Simulation summary

Crystal; Space group; System; Functional; Remark; Result
tetragonal niobium trialuminide; I4/mmm, no. 139; Mo atom occupying an Al lattice site (Mo(Al)), most favorable crystallographically distinct site, rich conditions limited only by the pure elements or spontaneous vacancies, no other intermetallics or compounds included; optB86b-vdW on r²SCAN geometries; not checked against measurements; "heat of solution of bulk molybdenum at the Nb-rich limit 1.47 eV; heat of solution of bulk molybdenum at the Al-rich limit 2.03 eV"
HfO2; Pca21; Al on Hf's site next to Si on Hf's site, charge 0, spin 1/2, about C1 symmetry, nucleus: Hf with 7 O at 2.04 to 2.25 Å, 2.25 Å from the atom with the most spin; HSE06; "a lower, rearranged state exists; the electron may be partly the host's own"; "site spin magnetisation (Voronoi-cell integration) -0.008 electrons; atomic p spin population ρp (PAW sphere) -0.001 electrons; d-projected spin magnetization within the atom's PAW sphere -0.007 electrons"
gaseous PH2(OEt); -; name: ethoxyphosphine; binary-encounter-Bethe (BEB) theory on Hartree-Fock orbitals with an ωB97M-V threshold; this method missed its lab check; maximum total EI cross section 10.6 Å²
the reaction CF2O* → CF2* + O* on Ir(100); -; -; harmonic transition-state theory on r²SCAN+rVV10//rev-vdW-DF2; the same calculation in rev-vdW-DF2 missed its lab check on barriers; "log10 of the forward rate coefficient in s⁻¹ at 200 °C 7.3; log10 of the forward rate coefficient in s⁻¹ at 300 °C 8.2; log10 of the forward rate coefficient in s⁻¹ at 400 °C 8.9; 300 °C reverse rate constant per site at unit coverages, log10(k/s⁻¹) 5.5; log₁₀ of the surface reaction probability per collision from the gas phase at 300 °C -1.2"
α-cristobalite SiO2(101) with 4.9 single silanols per nm²; -; "etch step (*O)2(*S)SiF + HF(g) + NH3(g) → (*O)2SiF2 + *SH + NH3(g) (HF breaking the Si-S back bond, with NH3 as the proton's relay; S in place of one of the site's O neighbours), 1.63 nm² cell"; r²SCAN+rVV10; this method missed its lab check on barriers; "TS energy relative to isolated reactants -0.66 eV; ΔE‡_rev (adsorbed products → TS) 0.28 eV"
gas-phase protolysis MoCp2Cl2 + HCl → MoCpCl3 + CpH; -; -; transition-state theory with Eckart tunneling on PW6B95-D3(BJ)//ωB97X-D3(BJ); "the same calculation in ωB97M-V missed its lab check on rates; part of the path wasn't followed, so the barrier may be higher; needs a change of spin, so may be far slower; another path, which needs no crossing of spins, may set the rate"; "log₁₀ k∞ at 100 °C (triplet PES, k∞ in cm³ molec⁻¹ s⁻¹) -31.7; log₁₀ k∞ at 200 °C (triplet PES, k∞ in cm³ molec⁻¹ s⁻¹) -27.7; log₁₀ k∞ at 300 °C (triplet PES, k∞ in cm³ molec⁻¹ s⁻¹) -25.1; log₁₀ k∞ at 400 °C (triplet PES, k∞ in cm³ molec⁻¹ s⁻¹) -23.2"
AlH₂I on Al-terminated ZrAl₃(110) with the ZrAl₃-type (D0₂₃) structure; -; -; rev-vdW-DF2; this method missed its lab check; "adsorption energy (negative values indicate binding) -2.32 eV; formation energy, ΔE_form, using solid Al, HI gas and H₂ gas as references -2.37 eV"
cubic niobium(IV) carbide; Fm-3m, no. 225; vacancy-mediated migration of Zn, occupying the Nb lattice site, associated with a missing Nb atom; optB86b-vdW on r²SCAN geometries; the same calculation in r2SCAN missed its lab check; Q at fixed vacancy concentration 4.43 eV